First-principles data

Task: estimate the hybrid DFT (HSE06) result for Au1 Cu1 Sn2 (space group R3̄).
Answer: calculated band gap 0.00 eV

Task: estimate the DFT (r2SCAN) result for Cd substituting for Ag (13-fold site) in Ag2Cu3 (space group P4/nmm) (1 in 16).
Answer: density of states within about 0.4 eV of the Fermi level 0.283 states/eV per atom

Q: What does TM give for a (101̄0) slab of In3 Pt1 Sn2 Y3 (thickness: approx. 13 Å, indexing: ordered cell, substitution: Pb for outermost Sn)?
A: The density of states within about 0.2 eV of the Fermi level is 0.336 states/eV per atom.

Task: estimate the SCAN+rVV10 result for Y3PTe2 (space group P-3m1).
Answer: density of states within about 0.2 eV of the Fermi level 0.433 states/eV per atom

Q: What does hybrid DFT (HSE06) give for the (100) surface of MgLaPt (space group P4/nmm) (4.2 Å film) (remark: doubtful)?
A: The work function is 2.35 eV.

Q: What does r²SCAN+rVV10 give for the point defect Hf_Nb in C4 Cr1 Nb1 Ta2 (space group R3m) (substitution level 1/4) (remark: doubtful: it includes the strain energy of another functional's geometry)?
A: The substitution energy is -0.96 eV.

Task: estimate the hybrid DFT (HSE06) result for the point defect Bi_Sn in Ba4 La1 O12 Sn3 (space group Im3̄m) (substitution level 1/6).
Answer: density of states within about 0.4 eV of the Fermi level 0.513 states/eV per atom

Task: estimate the DFT (r2SCAN) result for a (100)-oriented surface of Cd1 Se5 Sn4 (space group I4/m) (9.3 Å thin film).
Answer: electron affinity 3.77 eV

Task: estimate the HISS result for the (001) surface of Cd2CuP2O8 (space group P-1) (13.0 Å film).
Answer: largest spin moment on one atom 0.798 μB

Q: What does r²SCAN+D3(BJ) give for the point defect Oᵢ (q = 0) in Hf2 Pt2 S3 Se5 (space group P3m1) (48-atom cell, μi = μi(pure element))?
A: The formation energy is -1.28 eV.

Q: What does hybrid DFT (HSE06) give for the point defect Sr_Ba in Ba2 H3 I1 (space group P3̄m1) (dopant: Sr, 12.5%)?
A: The lattice constant a is 4.467 Å, the lattice constant c is 8.047 Å, the mean distance from the doped site to its 4 nearest neighbours is 2.477 Å and the change in volume per atom is -1.937 %.

Q: What does r²SCAN+SOC give for a (001)-oriented surface of Al1 Mo1 (space group Fd3̄m) (6.2 Å thin film)?
A: The density of states within about 0.2 eV of the Fermi level is 0.566 states/eV per atom.

Q: What does r²SCAN+rVV10 give for a neutral Se vacancy (site 2 of 2) in Pt3S2Se2Te2 (space group P3m1) (36-atom cell)?
A: The mean outward shift of the defect site's first shell of neighbours is -0.024 Å and the largest shift of a host atom is 0.146 Å.

Task: estimate the hybrid DFT (HSE06) result for a neutral S interstitial in Sr3SSe2 (space group P-3m1) (24-atom cell).
Answer: largest shift of a host atom 0.987 Å

Task: estimate the DFT (r2SCAN) result for Al3 Ni1 Pt2 (space group R3m).
Answer: density of states within about 0.4 eV of the Fermi level 0.476 states/eV per atom

Q: What does SevenNet-l3i5 (machine-learned potential) give for the point defect Vac_F (q = 0) in C1 Cd1 F1 K1 O3 (space group P6̄c2) (42-atom cell, μi = μi(pure element))?
A: The formation energy is 3.92 eV.